DFT results

r²SCAN+rVV10 run on iron adatom on ruthenium (0001) (remark: this method missed its lab check on barriers) finished: hopping diffusion barrier in the easiest direction = 0.248 eV
DFT-PBEsol run on Ta/Cu(100) (single adatom, 1.5% biaxial compression) (remark: not checked against measurements; functionals disagree on its spin) finished: hopping diffusion barrier in the easiest direction = 0.798 eV, barrier for exchange with a surface atom = 0.762 eV